Computed values

With r2SCAN, we obtain for V_O with added F near the a-La2O3/a-SiO2 interface (d_int = 6.1 Å (in a-La2O3, from interface #1)) (remark: one site in one model; a nearby site is lower; a lower state of another sort isn't counted; a lower structure may be missing; includes a wider rearrangement of the stack; not checked against measurements) a binding energy (positive if bound) relative to interstitial F 5.2 Å into the amorphous La2O3 (Fermi level at mid-gap of amorphous La2O3) of 0.95 eV.